crystal; symmetry; functional; remark; result
Au2HgGeS3Se; Cm; r²SCAN; -; V/N 24 Å^3/atom
Ba2FeTaO6; P4/mmm; r²SCAN; not the ground state; "volumetric mass density 7.483 g/cc; average nearest-neighbor distance ⟨d_NN⟩ 2.148 angstrom; unit-cell parameter a 4.024 angstrom; unit-cell parameter c 8.323 angstrom; average Ba-site bond length (12 nearest neighbors) 2.886 angstrom"
C24H10F24N10Co2; P-1, No. 2; DD-r2SCANH; -; calculated E_gap 6.4 eV
Ni6In; R-3; HSEsol; -; magnetic moment per atom 0.7 μB/atom